B3P2N (space group Cmc21) by PBEsol => low-frequency dielectric constant 9.4
Sn₂SiGeO₈ (space group #71) by PBEsol => low-frequency dielectric constant 13.4